r2SCAN+rVV10 predicts that the reaction MoCp2H2 → MoH2(C5H5)* + C5H5* (MoCp2H2 = bis(cyclopentadienyl)dihydridomolybdenum) on bare Pt(111) (1.07 nm² cell) (remark: its electronic state is in doubt) has a Mo-C distance at the transition state (a bond that the reaction breaks, shortest of 5) of 2.63 Å, a Mo-C distance at the transition state (a bond that the reaction breaks, longest of 5) of 4.75 Å, a lower bound on the transition state's imaginary frequency of 86 cm-1 and a zero-point correction to the transition-state energy (relative to the separated reactants) of -0.11 eV.